* LiScGeS4 [Cmcm]: the Wannier-Mott model (on r²SCAN's masses and permittivity) (remark: by the Wannier-Mott model) calculated binding energy of the exciton associated with the optical gap 0.12 eV
* HgBeS2 [I-42d]: the Wannier-Mott model (on r²SCAN's masses and permittivity) (remark: by the Wannier-Mott model) calculated binding energy of the exciton associated with the optical gap 0.05 eV
* Cs3Bi2CuS5 [R3m]: the Wannier-Mott model (on r²SCAN's masses and permittivity) (remark: by the Wannier-Mott model) calculated binding energy of the exciton associated with the optical gap 0.06 eV
* MgAl2Te4 [I-4]: the Wannier-Mott model (on r²SCAN's masses and permittivity) (remark: by the Wannier-Mott model) calculated binding energy of the exciton associated with the optical gap 0.09 eV